Relaxed structures from a DFT study of Sc on Hf's site next to a vacancy of O in HfZrO4 (Pc)

They can include metastable forms and reference structures, such as a clean host or a free molecule. Learned potentials proposed many of the starting structures, and made any amorphous part.

A periodic cell (Hf23O95ScZr24, charge +1), relaxed in HSE06:
143
Lattice="-5.2703 -10.0914 5.0721 -5.2277 5.0457 -10.1443 5.2845 -5.0457 -10.1443" pbc="T T T"
Zr -0.031 -1.089 -17.916
O -1.318 -4.793 -16.466
O -1.352 -0.159 -16.455
O -3.195 -2.823 -15.963
Hf -2.379 -6.186 -15.218
Sc 0.323 -4.073 -15.081
Hf -2.603 -1.105 -15.105
O -3.776 -5.208 -13.949
O -1.16 -4.915 -13.904
O -3.848 -0.131 -13.889
O -1.211 0.189 -13.948
O -1.806 -2.236 -13.557
O -4.454 -2.807 -13.464
O -4.514 -7.907 -13.43
O -1.891 -7.238 -13.414
O 0.762 -2.872 -13.374
Zr -2.739 -8.886 -12.664
Zr -5.38 -6.239 -12.68
Zr -2.722 -3.878 -12.682
Zr -0.119 -1.201 -12.672
Zr -0.125 -6.247 -12.638
Zr 2.501 -3.845 -12.648
Zr -2.752 1.231 -12.635
O -4.05 -10.267 -11.432
O -1.406 -9.925 -11.401
O -4.012 -5.236 -11.405
O 1.241 -5.229 -11.362
O -1.386 -4.868 -11.378
O 3.872 -4.857 -11.39
O -4.021 -0.179 -11.382
O -1.39 0.173 -11.402
O -3.333 -7.905 -10.86
O -5.997 -7.333 -10.928
O -0.711 -7.254 -10.858
O -3.323 -2.839 -10.907
O -5.967 -2.209 -10.878
O -0.707 -2.202 -10.885
O -3.329 2.207 -10.865
O 1.939 -2.849 -10.843
Hf -2.457 -11.295 -10.15
Hf -5.059 -8.936 -10.122
Hf 0.195 -8.926 -10.134
Hf -2.431 -6.225 -10.126
Hf 2.819 -6.22 -10.127
Hf -5.042 -3.868 -10.14
Hf 0.203 -3.863 -10.118
Hf -2.437 -1.166 -10.129
Hf -5.069 1.178 -10.14
O -3.829 -10.286 -8.886
O -1.193 -9.909 -8.881
O -3.801 -5.217 -8.873
O -6.423 -4.869 -8.888
O -1.168 -4.871 -8.862
O 4.087 -4.807 -8.885
O -3.807 -0.148 -8.861
O -6.436 0.179 -8.877
O -1.179 0.18 -8.879
O 1.473 -5.223 -8.831
O -1.903 -12.273 -8.358
O -4.536 -7.915 -8.356
O -4.547 2.199 -8.357
O 0.739 -7.906 -8.339
O -7.158 -7.206 -8.334
O -1.907 -7.223 -8.32
O 3.413 -7.215 -8.307
O 0.746 -2.871 -8.309
O -4.519 -2.847 -8.349
O -7.152 -2.168 -8.335
O -1.892 -2.185 -8.346
Zr -0.136 -11.257 -7.615
Zr -2.767 -8.915 -7.604
Zr 2.513 -8.909 -7.621
Zr -5.382 -6.219 -7.604
Zr -0.139 -6.231 -7.593
Zr -2.763 -3.859 -7.591
Zr 2.49 -3.856 -7.564
Zr -8.015 -3.85 -7.61
Zr -5.376 -1.159 -7.585
Zr -0.141 -1.164 -7.615
Zr -2.801 1.2 -7.566
O -4.021 -10.277 -6.335
O 1.256 -10.246 -6.338
O -1.386 -9.894 -6.335
O -9.27 -5.208 -6.341
O -4.028 -5.234 -6.329
O 1.179 -5.198 -6.29
O -1.412 -4.864 -6.318
O -6.639 -4.849 -6.339
O -3.948 -0.248 -6.317
O -1.387 0.206 -6.326
O -0.711 -12.26 -5.817
O -3.333 -7.904 -5.802
O -5.969 -7.244 -5.81
O -0.676 -7.232 -5.784
O -3.319 -2.882 -5.772
O 1.939 -2.898 -5.757
O -8.581 -2.824 -5.81
O -5.948 -2.168 -5.79
O -0.704 -2.174 -5.81
O -3.556 2.273 -5.845
Hf 0.204 -13.911 -5.109
Hf -2.439 -11.254 -5.067
Hf -5.07 -8.919 -5.068
Hf 0.208 -8.915 -5.07
Hf -7.673 -6.214 -5.084
Hf -2.447 -6.226 -5.064
Hf -5.066 -3.867 -5.064
Hf -2.429 -1.182 -5.069
Hf 0.133 -3.835 -5.044
O -3.816 -10.266 -3.805
O -1.166 -9.906 -3.81
O -9.071 -5.203 -3.837
O -3.826 -5.238 -3.804
O -6.449 -4.872 -3.807
O -1.208 -4.873 -3.788
O -3.797 -0.224 -3.756
O -1.193 0.177 -3.797
O -1.929 -12.268 -3.266
O -4.551 -7.917 -3.267
O -7.193 -7.222 -3.273
O -1.912 -7.24 -3.265
O 0.706 -2.839 -3.255
O -1.906 -2.199 -3.263
O -4.557 -2.884 -3.25
Zr -2.781 -8.912 -2.522
Zr -5.424 -6.237 -2.53
Zr -0.178 -6.234 -2.504
Zr -2.793 -3.867 -2.53
Zr -0.158 -1.166 -2.516
O -4.032 -10.293 -1.257
O -1.406 -9.933 -1.259
O -4.058 -5.236 -1.254
O -1.425 -4.864 -1.248
O -3.368 -7.901 -0.729
O -6.043 -7.272 -0.739
O -3.352 -2.852 -0.713
O -0.719 -2.167 -0.696
Hf -2.461 -11.267 0.007
Hf -5.088 -8.926 0.006
Hf -2.465 -6.228 0.012
O -3.829 -10.261 1.262
O -3.842 -5.229 1.265
O -4.564 -7.904 1.802

A periodic cell (Hf23O95ScZr24, net moment 1 μB), relaxed in HSE06:
143
Lattice="-5.2703 -10.0914 5.0721 -5.2277 5.0457 -10.1443 5.2845 -5.0457 -10.1443" pbc="T T T"
Zr -0.078 -1.144 -17.825
O -1.351 -4.852 -16.482
O -1.375 0.041 -16.476
O -3.231 -2.845 -15.931
Hf -2.391 -6.2 -15.214
Hf -2.501 -1.133 -15.159
Sc 0.272 -3.971 -15.146
O -1.184 0.187 -13.951
O -3.794 -5.227 -13.949
O -1.179 -4.89 -13.926
O -3.811 -0.163 -13.928
O -1.872 -2.192 -13.454
O -4.522 -7.917 -13.412
O -1.894 -7.237 -13.409
O -4.498 -2.851 -13.427
O 0.751 -2.868 -13.376
Zr -2.746 -8.901 -12.667
Zr -5.38 -6.234 -12.677
Zr -0.128 -6.226 -12.67
Zr -2.735 -3.878 -12.683
Zr 2.49 -3.857 -12.671
Zr -0.12 -1.201 -12.684
Zr -2.751 1.204 -12.656
O -4.04 -10.274 -11.409
O -1.398 -9.92 -11.4
O -4.008 -5.236 -11.403
O 1.244 -5.232 -11.384
O -1.381 -4.864 -11.39
O 3.874 -4.859 -11.402
O -4.013 -0.185 -11.401
O -1.385 0.181 -11.404
O -3.325 -7.906 -10.86
O -5.97 -7.279 -10.891
O -0.699 -7.243 -10.86
O -3.319 -2.853 -10.877
O -5.955 -2.198 -10.871
O -0.695 -2.193 -10.868
O -3.324 2.195 -10.869
O 1.942 -2.86 -10.845
Hf -2.447 -11.29 -10.145
Hf -5.057 -8.928 -10.132
Hf 0.199 -8.918 -10.131
Hf -2.426 -6.224 -10.134
Hf 2.825 -6.215 -10.138
Hf -5.046 -3.868 -10.137
Hf 0.202 -3.866 -10.13
Hf -2.429 -1.172 -10.137
Hf -5.061 1.173 -10.144
O -3.813 -10.275 -8.88
O -1.181 -9.909 -8.874
O -3.803 -5.224 -8.873
O 1.459 -5.225 -8.855
O -6.428 -4.871 -8.881
O -1.175 -4.868 -8.869
O 4.079 -4.836 -8.885
O -3.809 -0.168 -8.878
O -6.435 0.181 -8.88
O -1.177 0.175 -8.879
O -4.549 2.178 -8.352
O -1.904 -12.271 -8.344
O -4.537 -7.916 -8.343
O 0.731 -7.911 -8.328
O -7.163 -7.216 -8.333
O -1.908 -7.224 -8.326
O 3.373 -7.207 -8.313
O -4.531 -2.863 -8.334
O 0.727 -2.872 -8.32
O -7.158 -2.177 -8.338
O -1.904 -2.18 -8.337
Zr -0.134 -11.265 -7.607
Zr -2.766 -8.915 -7.602
Zr 2.519 -8.907 -7.601
Zr -5.389 -6.226 -7.602
Zr -0.139 -6.231 -7.599
Zr -8.018 -3.855 -7.602
Zr -2.768 -3.86 -7.594
Zr 2.492 -3.864 -7.586
Zr -5.382 -1.163 -7.585
Zr -0.142 -1.175 -7.607
Zr -2.795 1.188 -7.577
O -4.021 -10.28 -6.334
O 1.241 -10.256 -6.332
O -1.391 -9.903 -6.331
O -9.276 -5.223 -6.334
O -4.026 -5.237 -6.328
O 1.205 -5.217 -6.312
O -6.647 -4.86 -6.333
O -1.404 -4.865 -6.325
O -3.972 -0.234 -6.332
O -1.385 0.199 -6.328
O -0.704 -12.269 -5.799
O -3.331 -7.906 -5.795
O -5.964 -7.242 -5.8
O -0.686 -7.235 -5.786
O -3.323 -2.879 -5.774
O 1.931 -2.877 -5.774
O -8.586 -2.842 -5.8
O -5.955 -2.188 -5.789
O -0.708 -2.181 -5.8
O -3.431 2.235 -5.834
Hf 0.195 -13.941 -5.087
Hf -2.441 -11.265 -5.068
Hf -5.071 -8.923 -5.069
Hf 0.196 -8.919 -5.066
Hf -7.686 -6.221 -5.071
Hf -2.443 -6.224 -5.065
Hf -5.067 -3.871 -5.062
Hf 0.159 -3.852 -5.06
Hf -2.447 -1.17 -5.073
O -3.818 -10.271 -3.804
O -1.183 -9.909 -3.808
O -9.072 -5.221 -3.813
O -3.82 -5.234 -3.8
O -6.447 -4.873 -3.803
O -1.196 -4.872 -3.797
O -3.817 -0.204 -3.782
O -1.196 0.177 -3.804
O -1.927 -12.266 -3.259
O -4.551 -7.919 -3.264
O -7.183 -7.227 -3.269
O -1.919 -7.232 -3.263
O -4.556 -2.878 -3.252
O 0.703 -2.86 -3.259
O -1.918 -2.187 -3.259
Zr -2.782 -8.912 -2.526
Zr -5.417 -6.237 -2.526
Zr -0.164 -6.237 -2.518
Zr -2.788 -3.862 -2.527
Zr -0.159 -1.176 -2.525
O -4.032 -10.286 -1.258
O -1.406 -9.919 -1.259
O -4.05 -5.231 -1.253
O -1.417 -4.866 -1.256
O -3.356 -7.903 -0.726
O -6.001 -7.25 -0.724
O -3.346 -2.857 -0.709
O -0.722 -2.18 -0.71
Hf -2.457 -11.267 0.005
Hf -5.086 -8.923 0.005
Hf -2.461 -6.224 0.011
O -3.833 -10.268 1.266
O -3.833 -5.227 1.271
O -4.564 -7.911 1.807

A periodic cell (Hf23O95ScZr24, charge -1), relaxed in HSE06:
143
Lattice="-5.2703 -10.0914 5.0721 -5.2277 5.0457 -10.1443 5.2845 -5.0457 -10.1443" pbc="T T T"
Zr -0.124 -1.205 -17.723
O -1.371 0.193 -16.467
O -0.713 -2.219 -15.986
Hf -2.426 -6.199 -15.265
Sc 0.267 -3.816 -15.153
Hf -2.396 -1.197 -15.216
O -3.819 -5.232 -13.953
O -1.201 -4.862 -14.04
O -3.793 -0.184 -13.951
O -1.16 0.174 -13.949
O -4.528 -7.914 -13.404
O -1.889 -7.221 -13.394
O -4.525 -2.868 -13.409
O -1.891 -2.169 -13.393
O 0.757 -2.855 -13.328
Zr -2.749 -8.895 -12.675
Zr -5.377 -6.224 -12.677
Zr -0.138 -6.196 -12.73
Zr -2.75 -3.874 -12.711
Zr 2.498 -3.864 -12.667
Zr -0.12 -1.184 -12.661
Zr -2.753 1.174 -12.68
O -4.018 -10.263 -11.4
O -1.382 -9.903 -11.403
O -4.001 -5.227 -11.408
O 1.245 -5.235 -11.402
O 3.883 -4.863 -11.398
O -1.371 -4.85 -11.441
O -4.009 -0.184 -11.407
O -1.383 0.19 -11.397
O -3.32 -7.897 -10.857
O -5.945 -7.231 -10.861
O -0.684 -7.223 -10.867
O -3.312 -2.859 -10.865
O -5.941 -2.189 -10.866
O -3.323 2.188 -10.875
O 1.955 -2.87 -10.826
O -0.681 -2.176 -10.839
Hf -2.415 -6.215 -10.158
Hf -2.428 -11.263 -10.144
Hf -5.056 -8.916 -10.139
Hf 0.202 -8.901 -10.134
Hf 2.832 -6.222 -10.135
Hf -5.047 -3.866 -10.132
Hf 0.207 -3.872 -10.146
Hf -2.429 -1.174 -10.134
Hf -5.048 1.175 -10.133
O -3.801 -10.268 -8.873
O -1.173 -9.905 -8.872
O -3.802 -5.24 -8.88
O 1.446 -5.228 -8.876
O -6.431 -4.886 -8.88
O -1.18 -4.864 -8.892
O 4.077 -4.867 -8.869
O -3.806 -0.172 -8.885
O -1.173 0.176 -8.869
O -6.429 0.21 -8.792
O -7.157 -2.212 -8.37
O -4.522 2.2 -8.369
O -1.897 -12.267 -8.335
O -4.54 -7.921 -8.324
O 0.706 -7.928 -8.313
O -7.164 -7.23 -8.337
O -1.913 -7.219 -8.339
O 3.341 -7.223 -8.344
O -4.549 -2.9 -8.319
O 0.713 -2.877 -8.323
O -1.919 -2.175 -8.326
Zr -0.138 -11.275 -7.607
Zr -2.763 -8.906 -7.603
Zr 2.527 -8.949 -7.589
Zr -5.393 -6.231 -7.601
Zr -0.136 -6.234 -7.61
Zr -8.024 -3.866 -7.605
Zr -2.778 -3.864 -7.606
Zr 2.49 -3.868 -7.603
Zr -5.399 -1.168 -7.553
Zr -0.147 -1.189 -7.595
Zr -2.793 1.191 -7.58
O -4.016 -10.275 -6.324
O 1.241 -10.281 -6.33
O -1.389 -9.906 -6.332
O -9.281 -5.244 -6.333
O -4.023 -5.23 -6.327
O 1.237 -5.244 -6.332
O -6.648 -4.856 -6.329
O -1.396 -4.861 -6.331
O -4.054 -0.165 -6.333
O -1.405 0.186 -6.325
O -0.699 -12.277 -5.787
O -3.33 -7.901 -5.789
O 1.944 -7.942 -5.761
O -5.961 -7.235 -5.793
O -0.702 -7.231 -5.79
O -8.593 -2.872 -5.806
O 1.919 -2.859 -5.793
O -3.344 -2.849 -5.796
O -5.968 -2.16 -5.764
O -0.713 -2.188 -5.786
O -3.313 2.229 -5.821
Hf 0.192 -13.97 -5.065
Hf -2.436 -11.267 -5.063
Hf -5.073 -8.919 -5.062
Hf 0.188 -8.919 -5.073
Hf -7.699 -6.223 -5.062
Hf -2.44 -6.218 -5.066
Hf -5.071 -3.863 -5.063
Hf 0.187 -3.874 -5.072
Hf -2.468 -1.159 -5.066
O -3.821 -10.274 -3.801
O -1.2 -9.905 -3.804
O -9.064 -5.212 -3.808
O -3.817 -5.218 -3.803
O -6.441 -4.866 -3.804
O -1.191 -4.864 -3.793
O -3.811 -0.187 -3.781
O -1.193 0.18 -3.803
O -1.925 -12.262 -3.251
O -4.546 -7.911 -3.265
O -7.169 -7.225 -3.268
O -1.923 -7.219 -3.26
O -4.545 -2.864 -3.263
O 0.706 -2.871 -3.27
O -1.925 -2.18 -3.264
Zr -2.781 -8.911 -2.532
Zr -5.409 -6.226 -2.526
Zr -0.149 -6.23 -2.527
Zr -2.782 -3.857 -2.517
Zr -0.157 -1.188 -2.533
O -4.041 -10.272 -1.26
O -1.41 -9.905 -1.259
O -4.04 -5.224 -1.257
O -1.408 -4.863 -1.227
O -3.349 -7.898 -0.727
O -5.961 -7.227 -0.717
O -3.344 -2.86 -0.71
O -0.724 -2.197 -0.732
Hf -2.452 -11.268 0.003
Hf -5.091 -8.918 0.004
Hf -2.456 -6.236 0.016
O -3.835 -10.273 1.264
O -3.828 -5.234 1.27
O -4.565 -7.917 1.804

A periodic cell (Hf23O95ScZr24, charge +1), relaxed in DD-r2SCAN (20.5% exact exchange):
143
Lattice="-5.2573 -10.0683 5.0593 -5.2122 5.0342 -10.1186 5.2723 -5.0342 -10.1186" pbc="T T T"
Zr -0.024 -1.096 -17.865
O -1.304 -4.782 -16.423
O -1.334 -0.158 -16.405
O -3.182 -2.823 -15.909
Hf -2.371 -6.174 -15.177
Hf -2.591 -1.105 -15.066
Sc 0.319 -4.063 -15.045
O -3.772 -5.207 -13.915
O -1.162 -4.9 -13.87
O -3.841 -0.142 -13.856
O -1.212 0.195 -13.91
O -1.802 -2.225 -13.513
O -4.505 -7.902 -13.384
O -1.89 -7.212 -13.367
O -4.446 -2.815 -13.418
O 0.755 -2.879 -13.326
Zr -2.726 -8.87 -12.631
Zr -5.361 -6.225 -12.647
Zr -0.119 -6.233 -12.605
Zr -2.711 -3.875 -12.648
Zr 2.5 -3.842 -12.614
Zr -0.114 -1.199 -12.636
Zr -2.74 1.223 -12.603
O -4.026 -10.246 -11.402
O -1.389 -9.901 -11.369
O -3.99 -5.23 -11.373
O 3.874 -4.845 -11.356
O -3.998 -0.185 -11.353
O -1.375 0.172 -11.369
O 1.25 -5.223 -11.331
O -1.371 -4.855 -11.346
O -5.977 -7.316 -10.889
O -3.308 -2.839 -10.865
O -3.318 -7.893 -10.816
O -0.703 -7.235 -10.815
O 1.94 -2.848 -10.801
O -5.945 -2.203 -10.836
O -0.698 -2.196 -10.84
O -3.313 2.195 -10.824
Hf -2.448 -11.267 -10.123
Hf -5.044 -8.922 -10.096
Hf 0.197 -8.91 -10.107
Hf -2.421 -6.212 -10.099
Hf 2.816 -6.207 -10.099
Hf -5.027 -3.864 -10.112
Hf 0.207 -3.859 -10.09
Hf -2.428 -1.164 -10.101
Hf -5.052 1.169 -10.114
O -3.824 -10.273 -8.864
O -1.196 -9.882 -8.859
O -3.795 -5.215 -8.852
O -6.411 -4.854 -8.866
O 4.074 -4.795 -8.857
O -6.423 0.182 -8.856
O -1.182 0.186 -8.855
O 1.466 -5.22 -8.809
O -1.169 -4.854 -8.839
O -3.802 -0.16 -8.84
O -1.904 -12.237 -8.325
O -4.53 -7.911 -8.323
O 0.731 -7.902 -8.305
O -7.144 -7.18 -8.3
O -1.908 -7.198 -8.287
O 3.399 -7.194 -8.275
O -4.513 -2.854 -8.315
O 0.741 -2.878 -8.275
O -7.139 -2.155 -8.301
O -1.892 -2.171 -8.312
O -4.538 2.179 -8.328
Zr -0.133 -11.234 -7.593
Zr -2.757 -8.898 -7.583
Zr 2.509 -8.893 -7.602
Zr -5.364 -6.206 -7.583
Zr -0.135 -6.218 -7.572
Zr -2.753 -3.854 -7.57
Zr -7.99 -3.846 -7.589
Zr -5.359 -1.158 -7.565
Zr -0.138 -1.164 -7.593
Zr 2.49 -3.852 -7.542
Zr -2.788 1.191 -7.548
O -4 -10.259 -6.316
O 1.262 -10.23 -6.319
O -1.372 -9.87 -6.317
O -9.234 -5.203 -6.322
O -4.007 -5.228 -6.311
O 1.186 -5.191 -6.273
O -1.398 -4.851 -6.299
O -6.611 -4.837 -6.32
O -3.929 -0.251 -6.3
O -1.374 0.206 -6.306
O -0.703 -12.23 -5.787
O -3.319 -7.892 -5.772
O -5.947 -7.226 -5.781
O -0.669 -7.213 -5.754
O -8.553 -2.825 -5.78
O -5.927 -2.162 -5.761
O -0.696 -2.167 -5.779
O -3.547 2.269 -5.821
O -3.305 -2.881 -5.742
O 1.94 -2.898 -5.726
Hf 0.204 -13.886 -5.092
Hf -2.431 -11.229 -5.053
Hf -5.056 -8.903 -5.052
Hf 0.208 -8.899 -5.056
Hf -7.652 -6.2 -5.07
Hf -2.421 -1.18 -5.052
Hf -2.438 -6.212 -5.05
Hf -5.051 -3.863 -5.049
Hf 0.135 -3.832 -5.03
O -3.812 -10.253 -3.796
O -1.17 -9.878 -3.801
O -9.05 -5.2 -3.829
O -3.822 -5.236 -3.794
O -6.437 -4.856 -3.798
O -1.21 -4.858 -3.78
O -1.196 0.182 -3.787
O -3.793 -0.233 -3.748
O -7.18 -7.196 -3.253
O -1.929 -12.232 -3.246
O -4.544 -7.913 -3.246
O -1.914 -7.215 -3.245
O -4.551 -2.89 -3.229
O 0.697 -2.847 -3.234
O -1.907 -2.185 -3.241
Zr -2.771 -8.896 -2.514
Zr -5.406 -6.224 -2.523
Zr -0.174 -6.222 -2.496
Zr -2.783 -3.862 -2.521
Zr -0.154 -1.165 -2.508
O -4.012 -10.275 -1.251
O -1.392 -9.91 -1.252
O -4.037 -5.231 -1.248
O -1.411 -4.852 -1.243
O -3.355 -7.89 -0.712
O -6.024 -7.255 -0.723
O -3.337 -2.852 -0.695
O -0.711 -2.161 -0.679
Hf -2.453 -11.242 0.009
Hf -5.074 -8.91 0.008
Hf -2.458 -6.214 0.013
O -3.826 -10.249 1.258
O -3.839 -5.227 1.26
O -4.559 -7.9 1.81

A periodic cell (Hf23O95ScZr24, net moment 1 μB), relaxed in DD-r2SCAN (20.5% exact exchange):
143
Lattice="-5.2573 -10.0683 5.0593 -5.2122 5.0342 -10.1186 5.2723 -5.0342 -10.1186" pbc="T T T"
Zr -0.074 -1.146 -17.775
O -1.338 -4.838 -16.44
O -1.36 0.048 -16.43
O -3.219 -2.843 -15.879
Hf -2.383 -6.184 -15.176
Sc 0.269 -3.958 -15.112
Hf -2.489 -1.129 -15.123
O -3.789 -5.222 -13.916
O -1.181 -4.871 -13.895
O -3.804 -0.171 -13.898
O -1.184 0.194 -13.917
O -4.515 -7.91 -13.368
O -1.893 -7.208 -13.365
O -4.491 -2.856 -13.383
O -1.871 -2.176 -13.41
O 0.743 -2.87 -13.331
Zr -2.725 -3.87 -12.651
Zr -2.735 -8.882 -12.636
Zr -5.361 -6.218 -12.646
Zr -0.123 -6.209 -12.64
Zr 2.487 -3.85 -12.64
Zr -0.115 -1.195 -12.649
Zr -2.739 1.199 -12.625
O -4.017 -10.253 -11.379
O -1.382 -9.893 -11.37
O -3.987 -5.227 -11.373
O 1.252 -5.223 -11.356
O -1.366 -4.848 -11.361
O 3.875 -4.843 -11.372
O -3.992 -0.187 -11.373
O -1.371 0.185 -11.373
O -5.948 -7.257 -10.851
O -3.311 -7.891 -10.819
O -0.691 -7.222 -10.82
O 1.943 -2.857 -10.806
O -3.305 -2.85 -10.837
O -5.934 -2.189 -10.831
O -0.687 -2.183 -10.825
O -3.309 2.187 -10.829
Hf -2.437 -11.259 -10.119
Hf -5.042 -8.909 -10.107
Hf 0.2 -8.9 -10.107
Hf -2.417 -6.207 -10.109
Hf 2.82 -6.199 -10.112
Hf -5.031 -3.861 -10.112
Hf 0.204 -3.86 -10.105
Hf -2.421 -1.167 -10.111
Hf -5.045 1.168 -10.12
O -3.808 -10.258 -8.86
O -1.184 -9.879 -8.854
O -3.799 -5.219 -8.854
O -6.417 -4.852 -8.861
O 4.063 -4.82 -8.862
O -3.805 -0.176 -8.859
O -6.424 0.188 -8.861
O -1.181 0.184 -8.858
O 1.449 -5.22 -8.836
O -1.177 -4.849 -8.849
O -1.905 -12.232 -8.313
O -4.53 -7.908 -8.311
O 0.722 -7.904 -8.296
O -7.149 -7.188 -8.302
O -1.909 -7.195 -8.295
O 3.357 -7.182 -8.283
O -4.525 -2.867 -8.303
O 0.72 -2.876 -8.288
O -7.145 -2.161 -8.307
O -1.905 -2.163 -8.305
O -4.541 2.162 -8.323
Zr -0.132 -11.239 -7.588
Zr -2.755 -8.895 -7.583
Zr 2.512 -8.89 -7.584
Zr -5.371 -6.21 -7.583
Zr -0.136 -6.214 -7.581
Zr -2.758 -3.853 -7.575
Zr 2.489 -3.856 -7.567
Zr -7.994 -3.848 -7.583
Zr -5.366 -1.159 -7.568
Zr -0.139 -1.17 -7.588
Zr -2.783 1.183 -7.56
O -4.001 -10.259 -6.316
O 1.247 -10.237 -6.316
O -1.378 -9.876 -6.315
O -9.242 -5.215 -6.317
O -4.005 -5.227 -6.312
O 1.212 -5.208 -6.297
O -6.62 -4.845 -6.316
O -1.39 -4.85 -6.308
O -3.953 -0.235 -6.318
O -1.372 0.202 -6.311
O -0.698 -12.237 -5.77
O -3.318 -7.891 -5.767
O -5.943 -7.221 -5.773
O -0.68 -7.214 -5.759
O -8.56 -2.84 -5.773
O -5.935 -2.179 -5.762
O -0.7 -2.172 -5.772
O -3.416 2.228 -5.809
O -3.309 -2.875 -5.746
O 1.931 -2.874 -5.746
Hf 0.195 -13.913 -5.072
Hf -2.434 -11.237 -5.055
Hf -5.057 -8.904 -5.056
Hf 0.196 -8.901 -5.055
Hf -7.666 -6.204 -5.059
Hf -2.436 -6.207 -5.053
Hf -2.44 -1.164 -5.059
Hf -5.053 -3.864 -5.049
Hf 0.161 -3.845 -5.048
O -3.815 -10.255 -3.797
O -1.187 -9.878 -3.8
O -9.053 -5.215 -3.806
O -3.817 -5.229 -3.794
O -6.436 -4.854 -3.796
O -1.199 -4.853 -3.791
O -3.814 -0.209 -3.777
O -1.2 0.185 -3.797
O -7.17 -7.199 -3.251
O -1.929 -12.227 -3.24
O -4.545 -7.911 -3.245
O -1.921 -7.204 -3.245
O -4.55 -2.882 -3.234
O 0.695 -2.865 -3.24
O -1.919 -2.17 -3.24
Zr -2.772 -8.893 -2.52
Zr -5.4 -6.22 -2.52
Zr -0.161 -6.22 -2.513
Zr -2.779 -3.854 -2.521
Zr -0.156 -1.171 -2.519
O -4.012 -10.266 -1.254
O -1.393 -9.892 -1.255
O -1.404 -4.85 -1.253
O -4.029 -5.223 -1.25
O -3.343 -7.888 -0.711
O -5.98 -7.229 -0.709
O -3.333 -2.854 -0.694
O -0.716 -2.171 -0.695
Hf -2.45 -11.239 0.005
Hf -5.072 -8.904 0.005
Hf -2.454 -6.207 0.01
O -3.83 -10.252 1.261
O -3.832 -5.223 1.264
O -4.56 -7.905 1.813
